Calculated properties

r²SCAN gives orthorhombic dysprosium aluminate an electron DOS effective mass of 3.0 m₀, an effective density of states in the conduction band at 300 K of 1.3e+20 per cm³, a splitting between the lowest and second-lowest conduction bands of 0.16 eV, a m_h* of 2.3 m₀, a hole density-of-states effective mass of 3.4 m₀ and a N_v at 300 K of 1.5e+20 per cm³.